DFT results

DFT-PBEsol gives Sn2IrMn2Sc3Ge in Pm, #6 a volume of 17.9 Å³/atom. DFT-r2SCAN predicts that a neutral Ba vacancy defect (Vac_Ba) in BaSe3 in Pc, #7 (32-atom cell, Se-rich) (remark: doubtful: it relaxed to a cell whose proportions differ from the given one's by over 8%) has a defect formation energy of 1.59 eV. PET-OMAD-S (machine-learned potential) gives the (100) Zn3Cd2SSe4 surface in C2, #5 (4.6 Å film) a surface energy of 0.61 J/m2. DFT-r2SCAN gives Sn4Cu in Ccce, #68 a density of states within about 0.4 eV of the Fermi level of 0.407 states/eV per atom. WC predicts that Au3AgZn4 in R-3m has a density of states within about 0.4 eV of the Fermi level of 0.236 states/eV per atom. DFT-PBEsol gives the (100) surface of Sr2Ag2In in C2/c (5.1 Å film) a surface energy of 0.63 J/m2. DFT-HSE06 predicts that the (11-20) Zn2MgSSe2 surface in P3m1, #156 (8.0 Å film) has a calculated smallest direct gap of 3.300 eV. DFT-PBEsol predicts that a neutral Te interstitial in Cd2Zn4SeTe5 in P3m1 (36-atom cell) has a largest shift of a host atom of 1.295 Å. DFT-PBEsol predicts that the (001) surface of CrB-type YSi in Cmcm (22.8 Å film) has a density of states within about 0.2 eV of the Fermi level of 0.581 states/eV per atom. DFT-r2SCAN gives CuRh2Si in P4/mmm, #123 a lattice constant a of 2.876 Å and a lattice constant c of 6.094 Å. mBEEF predicts that the (100) SnK2Br4 surface in C2/m, #12 (12.4 Å film) has an ionization energy of 6.73 eV. DFT-r2SCAN gives YLa2SbP in Pmc21, #26 a density of 5.988 g/cm³, a mean distance to the nearest neighbour of 3.060 Å, a lattice constant a of 4.282 Å, a lattice constant b of 8.215 Å, a lattice constant c of 8.189 Å and a mean distance from Sb to its 9 nearest neighbours of 3.321 Å. PET-OMat-S (machine-learned potential) predicts that LaFeIrSi2 in I-4m2 (remark: without LO-TO splitting) has a top optical phonon of 405 cm-1. rev-vdW-DF2 predicts that V substituting for Ti in TiMoS4 in P-6m2 (1 in 4) has a density of states within about 0.4 eV of the Fermi level of 0.287 states/eV per atom, a spin polarisation near the Fermi level of 27.02 %, a net spin moment of the cell of 1.293 μB and a largest spin moment on one atom of 0.687 μB. DFT-r2SCAN gives a neutral S vacancy defect (Vac_S) (site 8 of 9) in a sheet of Mo3W2S9Se (30-atom cell, from the pure elements) a defect formation energy of 3.03 eV. r2SCAN+SOC predicts that Ga4Pt6CaSr in P6/mmm, #191 has an energy of formation of -0.92 eV/atom.